DFT results

With HSE06, we obtain for Fe on Al's site in GaAl7N8 (Cm) (an ordered alloy, on the 2a site with 4 N neighbours at a mean 1.90 Å) (remark: this method missed its lab check) a highest stable charge state of 1 e and a lowest stable defect charge state of -1 e.
Calculations on Mn at the Ge position in zinc-blende GeSi (F-43m, #216) (with the pure elements as reservoirs) with rev-vdW-DF2 with HSE06 band edges (remark: not checked against measurements) yield a formation energy for EF in the middle of the band gap of 1.91 eV and a most stable charge state with the Fermi level at midgap of 0.00 e.